With r2SCAN, we obtain for a neutral oxygen vacancy defect (site 2 of 2) in SrCaTi2O6 (No. 121) (supercell size: 40 atoms) a mean outward NN displacement Δr around the defect of 0.084 angstrom and a maximum host-atom displacement of 0.104 angstrom.
Calculations on a neutral Nb vacancy in Li2TaNbO6 (R3) (40-atom cell) with PBEsol yield a mean outward NN displacement Δr around the defect of 0.278 angstrom and a maximum host-atom displacement of 0.668 angstrom.
Calculations on a neutral oxygen vacancy defect (4-fold site) in monoclinic LiYO2 (supercell size: 32 atoms) with PBE (remark: doubtful: the result may have an error that comes from the set-up or the analysis) yield a mean outward NN displacement Δr around the defect of 0.063 angstrom.
Calculations on a neutral calcium vacancy defect in Hg-1223 (HgBa2Ca2Cu3O8) (supercell size: 32 atoms) with PBE yield a mean outward NN displacement Δr around the defect of 0.122 angstrom and a maximum host-atom displacement of 0.232 angstrom.
Calculations on a neutral oxygen vacancy defect (next to 1 Cd and 3 Zn) in CdZnO2 (No. 160) (supercell size: 28 atoms) with r2SCAN yield a mean outward NN displacement Δr around the defect of -0.013 angstrom and a maximum host-atom displacement of 0.451 angstrom.
With PBE, we obtain for a neutral silicon-on-tin antisite defect (site 1 of 2) in SnSi2Ge3 (No. 156) (supercell size: 36 atoms) a mean outward NN displacement Δr around the defect of -0.180 angstrom and a maximum host-atom displacement of 0.201 angstrom.
Calculations on a neutral Sb-on-Te antisite (6-fold site) in Sb2Te3 (R-3m) (35-atom cell) with PBE+D3(BJ) yield a mean outward NN displacement Δr around the defect of -0.071 angstrom and a maximum host-atom displacement of 0.073 angstrom.
With r2SCAN, we obtain for a neutral P vacancy (next to 4 In) in In2AlP3 (P3m1) (24-atom cell) a mean outward NN displacement Δr around the defect of -0.215 angstrom and a maximum host-atom displacement of 0.454 angstrom.
With r2SCAN, we obtain for a neutral boron vacancy defect (4-fold site) in alpha-BiB3O6 (supercell size: 30 atoms) a mean outward NN displacement Δr around the defect of 0.116 angstrom and a maximum host-atom displacement of 0.237 angstrom.
Calculations on a neutral copper vacancy defect in CuZn2InSe4 (No. 121) (supercell size: 32 atoms) with PBEsol yield a mean outward NN displacement Δr around the defect of -0.123 angstrom and a maximum host-atom displacement of 0.123 angstrom.
Calculations on a neutral oxygen vacancy defect in KRbSn2O3 (No. 166) (supercell size: 28 atoms) with PBEsol yield a mean outward NN displacement Δr around the defect of -0.294 angstrom and a maximum host-atom displacement of 0.294 angstrom.
Calculations on a neutral titanium vacancy defect in C54 TiSi2 (supercell size: 36 atoms) with PBEsol yield a mean outward NN displacement Δr around the defect of -0.039 angstrom and a maximum host-atom displacement of 0.126 angstrom.
With PBEsol, we obtain for a neutral O vacancy (site 2 of 5) in K2TaNbO6 (Pm) (30-atom cell) a mean outward NN displacement Δr around the defect of 0.157 angstrom and a maximum host-atom displacement of 0.227 angstrom.
Calculations on a neutral nitrogen vacancy defect (site 1 of 2) in Lu2YN3 (No. 71) (supercell size: 30 atoms) with PBE yield a mean outward NN displacement Δr around the defect of 0.080 angstrom and a maximum host-atom displacement of 0.099 angstrom.
With rVV10, we obtain for a neutral antimony vacancy defect (site 2 of 2) in PbSb4Te7 (No. 164) (supercell size: 36 atoms) a mean outward NN displacement Δr around the defect of -0.011 angstrom and a maximum host-atom displacement of 0.220 angstrom.
Calculations on a neutral zirconium vacancy defect in HfZrTi2N4 (No. 47) (supercell size: 32 atoms) with PBEsol yield a mean outward NN displacement Δr around the defect of -0.001 angstrom and a maximum host-atom displacement of 0.096 angstrom.
Calculations on a neutral sulfur vacancy defect (site 1 of 4) in Zn3S2Se (No. 156) (supercell size: 36 atoms) with PBEsol yield a mean outward NN displacement Δr around the defect of -0.245 angstrom and a maximum host-atom displacement of 0.528 angstrom.
Calculations on a neutral Te vacancy in In2CTe (R3m) (28-atom cell) with PBE yield a mean outward NN displacement Δr around the defect of -0.221 angstrom and a maximum host-atom displacement of 0.436 angstrom.
With PBEsol, we obtain for a neutral cadmium-on-zinc antisite defect in CdZnSnO4 (No. 74) (supercell size: 28 atoms) a mean outward NN displacement Δr around the defect of 0.132 angstrom and a maximum host-atom displacement of 0.146 angstrom.
Calculations on a neutral La-on-Nb antisite (site 1 of 2) in LaYNb2O8 (C2) (24-atom cell) with PBEsol yield a mean outward NN displacement Δr around the defect of 0.389 angstrom and a maximum host-atom displacement of 0.566 angstrom.
With PBE, we obtain for a neutral phosphorus-on-gallium antisite defect (site 1 of 6) in Ga3PSb2 (No. 156) (supercell size: 36 atoms) a mean outward NN displacement Δr around the defect of 0.043 angstrom and a maximum host-atom displacement of 0.114 angstrom.
Calculations on a neutral palladium vacancy defect in PdAu (No. 166) (supercell size: 32 atoms) with r2SCAN yield a mean outward NN displacement Δr around the defect of -0.030 angstrom and a maximum host-atom displacement of 0.049 angstrom.
Calculations on a neutral selenium vacancy defect in alpha-GeSe (supercell size: 32 atoms) with rev-vdW-DF2 yield a mean outward NN displacement Δr around the defect of -0.440 angstrom and a maximum host-atom displacement of 0.486 angstrom.
With PBE+D3(BJ), we obtain for a neutral molybdenum vacancy defect in TaMoS3Te (No. 156) (supercell size: 24 atoms) a mean outward NN displacement Δr around the defect of 0.019 angstrom and a maximum host-atom displacement of 0.088 angstrom.
Calculations on a neutral Ba vacancy (site 1 of 2) in Ba3CaF4Cl4 (I4mm) (24-atom cell) with r2SCAN yield a mean outward NN displacement Δr around the defect of 0.368 angstrom and a maximum host-atom displacement of 1.921 angstrom.
Calculations on a neutral chromium vacancy defect in MoCrS2Se2 (No. 156) (supercell size: 24 atoms) with rev-vdW-DF2 yield a mean outward NN displacement Δr around the defect of 0.014 angstrom and a maximum host-atom displacement of 0.195 angstrom.
Calculations on a neutral oxygen vacancy defect (next to 1 Cu, 2 Ga and 1 In) in Cu2InGaO4 (No. 51) (supercell size: 32 atoms) with r2SCAN yield a mean outward NN displacement Δr around the defect of -0.078 angstrom and a maximum host-atom displacement of 0.800 angstrom.
Calculations on a neutral lattice vacancy in Nb (supercell size: 32 atoms) with PBE yield a mean outward NN displacement Δr around the defect of -0.144 angstrom and a maximum host-atom displacement of 0.144 angstrom.
With PBEsol, we obtain for a neutral W vacancy (site 2 of 2) in WN (P63/mmc) (32-atom cell) a mean outward NN displacement Δr around the defect of -0.004 angstrom and a maximum host-atom displacement of 0.102 angstrom.
Calculations on a neutral tellurium-on-zinc antisite defect in Zn2Cd3S4Te (No. 119) (supercell size: 30 atoms) with PBEsol yield a mean outward NN displacement Δr around the defect of 0.337 angstrom and a maximum host-atom displacement of 0.445 angstrom.
With PBEsol, we obtain for a neutral nickel vacancy defect (next to 8 Ni and 4 Si) in Ni6GeSi (No. 123) (supercell size: 32 atoms) a mean outward NN displacement Δr around the defect of -0.037 angstrom and a maximum host-atom displacement of 0.058 angstrom.
Calculations on a neutral Sn-on-Si antisite in SnSiO4 (P-421m) (24-atom cell) with PBE yield a mean outward NN displacement Δr around the defect of 0.176 angstrom and a maximum host-atom displacement of 0.229 angstrom.